Calculated properties

## La₃Cd₄ in Immm
MACE-MPA-0 (machine-learned potential) results
volume: 29.2 Å³/atom

## Rb₂TeSeS₄ in P1, -2.4% uniaxial strain along [001]
PET-OMat-S (machine-learned potential) results
energy relative to the unstrained cell: 0.618 meV/atom
uniaxial stress, positive in tension: -0.248 GPa

## β-SnS in Cmcm
rVV10 results
formation energy: -0.60 eV/atom
observed: SnS (herzenbergite, Pnma): formation enthalpy = -24 kcal/mol

## Mg₄Cd₂STe₅ in P3m1
HSE06 hybrid DFT results
theoretical band gap: 0.36 eV